{"compound": "O3 Ta1 Zn1 (102)", "space_group": "P-1, #2", "system": "O-terminated, with O and Zn beneath", "method": "DFT-r2SCAN", "calculated band gap at the surface [eV]": 2.10}
{"compound": "Eu1 K1 Na1 Nb1 O5 (001)", "space_group": "P4/nmm, #129", "system": "terminated by half a plane of K, with O beneath, from the bulk band edges", "method": "DFT-r2SCAN", "conduction band minimum below the vacuum level [eV]": 3.17}
{"compound": "Al2 Ca4 O11 Si2", "space_group": "C2, #5", "system": "Ca vacancy (VCa), 2a site at (0, 0, 0)", "method": "r²SCAN with HSE06 band edges", "remark": "further charges may be stable", "zero-phonon line (ZPL) for electron capture at q = -1 [eV]": 4.77, "lattice reorganization energy λ (e⁻ capture, initial q = -1) [eV]": 1.25, "average phonon energy ⟨ħω⟩ for electron trapping at a defect of charge -1 [meV]": 69, "Huang–Rhys factor (lower bound) for electron capture in the -1 charge state": 18.2, "classical nonradiative multiphonon (NMP) barrier for electron capture in charge state -1 [eV]": 2.48, "emission maximum assuming radiative electron capture by a center of charge -1 [eV]": 3.52}
{"compound": "Cd4 S2 Se1 Te1", "space_group": "I-42m, #121", "system": "Se antisite on the S site (SeS), at the allowed chemical potentials that minimize its formation energy", "method": "r²SCAN+rVV10 with HSE06 band edges", "energy of formation for net charge 0 with the electron chemical potential at the VBM [eV]": -0.02}
{"compound": "BaPtGe", "space_group": "P213", "system": "(100) surface, ending in Ge over Ba", "method": "DFT-r2SCAN", "direction-averaged surface stress (tensile positive) [N/m]": 0.6}
{"compound": "monoclinic HfO2", "space_group": "P2_1/c, #14", "system": "S substituting for O complexed with S substituting for O (SO–SO)", "method": "DFT-HSE06", "remark": "the host may rearrange around S_O–S_O(+8); S_O–S_O(+8) may not be converged; S_O–S_O(+6) may not be converged; the host may rearrange around S_O–S_O(+6); a level of S_O–S_O may be missing", "transition level (8+/6+) above E_v [eV]": 0.71, "transition level (8+/6+) below E_c [eV]": 4.98}
{"compound": "57R-SiC (10-11)", "space_group": "R3m, #160", "system": "SiC-terminated, with SiC, SiC and Si2C2 beneath, from the bulk band edges", "method": "DFT-HSE06", "conduction band minimum below the vacuum level [eV]": 3.45, "measured": "SiC (4H, P63mc): electron affinity 3.8 eV (approximate value)"}
{"compound": "rock-salt LaSe", "space_group": "Fm-3m, #225", "system": "neutral Se vacancy (VSe), under selenium-rich conditions", "method": "r²SCAN+rVV10", "formation enthalpy [eV]": 5.16}